DFT results

- Si7Ge in P-43m, Ga substituting for Ge, 1 in 4: SevenNet-0 (machine-learned potential) substitution energy 0.13 eV
- Ge3Si2C in Cm: DFT (PBEsol) lattice constant a 12.18 Å, lattice constant b 3.612 Å, lattice constant c 5.210 Å
- 1T-SnSe2 in P-3m1, As substituting for Se, 1 in 18: PBE+D3(BJ) (remark: doubtful) substitution energy 1.46 eV
- tetragonal Al2GaScP4 in P4/mmm, Va_Ga^× defect, in-plane strain: +3% biaxial, plane: (001), cell size: 32 atoms, μi = μi(pure element): MACE-MPA-0 (machine-learned potential) formation energy 2.00 eV
- zinc monoselenide(110) surface, 10.0 Å thick film: DFT (PBE) surface energy 0.32 J/m2 [measured: surface energy 0.6 J/m² ((110) face, fracture energy, fracture experiments)]
- skutterudite cobalt triarsenide in Im-3, Co_i^× defect, 32-atom simulation cell, Co-rich chemical potentials: DFT (PBE) formation energy 1.38 eV
- monoclinic AlGaInN3(001) surface in P2_1, 9.8 Å thick film: PBE0@PBE electron affinity 3.87 eV
- Mg2Zn3Te5 in R3m: r2SCAN+D4 calculated smallest direct gap 1.967 eV